Crystal & Space group & Method & Result \\
\hline
AmSb5O12 & R-3m & HSE06 hybrid DFT & theoretical electronic band gap 3.32 eV \\
La2Pd4Ga3Al & P-4m2 & r2SCAN meta-GGA & reflection dip wavelength λ_dip 400 nm; dip reflectance 35 % \\
filled skutterudite LaFe4Sb12 & - & r2SCAN meta-GGA & formation enthalpy -0.14 eV atom⁻¹ \\
Fe6NiPt5 & Immm & r2SCAN meta-GGA & Bader volume averaged over Fe sites 10.2 Å³; Bader volume averaged over Ni sites 11.6 Å³; Bader volume averaged over Pt sites 17.8 Å³ \\
farringtonite Mg3(PO4)2 & - & r2SCAN meta-GGA & m*_h,a 2.6 m_0; hole effective mass m_h* normal to the (001) plane 27 m_0 \\
Sr2PaSe4 & Pbam & r2SCAN+rVV10 & energy above hull (E_hull) 20 meV per atom; atomisation energy per atom 5.14 eV atom⁻¹; volumetric mass density 5.64 g/cm3; formation energy E_f calculated with spin–orbit coupling (SOC) -2.054 eV atom⁻¹ \\
KAgMnCl4 & P2_1/m & r2SCAN+U+rVV10 shifted to the HSE06 gap & direct-transition absorption onset at α = 1 × 10⁴ cm⁻¹ 4.79 eV; theoretical absorption threshold measured from the band-gap energy 0.33 eV; direct-transition absorption onset at α = 10 × 10⁴ cm⁻¹ 5.77 eV; α_direct at λ = 589 nm 0.00 per μm; ideal solar cell efficiency η (thickness L = 0.5 μm, direct absorption) 0.0 % \\
CsRe(H3PO4)(HPO4)2 & P-1 & r2SCAN meta-GGA & shear modulus of elasticity 10.7 GPa; modulus of elasticity 27.7 GPa; ν 0.29; volumetric mass density 3.62 g/cm3; bulk modulus 20.6 GPa; A_U 1.7 \\
LaNiCu2Ga & Imm2 & r2SCAN meta-GGA & magnitude of C_Q(Ni) 10.1 MHz; frequency of the uppermost Ni NQR line 5.19 MHz; electric field gradient V_zz at Ga -3.54 ×10²¹ V/m²; η_Q(Ga) 0.64; magnitude of C_Q(Ga) 14.6 MHz; frequency of the uppermost Ga NQR line 7.80 MHz \\
SrCaSn2Br8 & P2/m & HSE06 hybrid DFT & theoretical electronic band gap 3.25 eV \\
Zr2Rh5InB2 & P4/mbm & r2SCAN meta-GGA & magnitude of C_Q(In) 91.4 MHz; frequency of the uppermost In NQR line 15.2 MHz; electric field gradient V_zz at B -0.42 ×10²¹ V/m²; η_Q(B) 0.62; magnitude of C_Q(B) 0.408 MHz; frequency of the uppermost B NQR line 0.217 MHz \\
Y6As3P2S & C2/m & r2SCAN meta-GGA & plasma energy 3.33 eV; root mean square (RMS) electron velocity on the Fermi surface 7.86 ×10⁵ m/s; electrical resistivity times electron MFP 36.0 ×10⁻¹⁶ Ω m²; smallest intraband plasma frequency 2.90 eV; maximum plasma energy ħω_p 3.61 eV; electrical resistivity times electron mean free path (ρ·λ) for transport along the best axis 31.7 ×10⁻¹⁶ Ω m² \\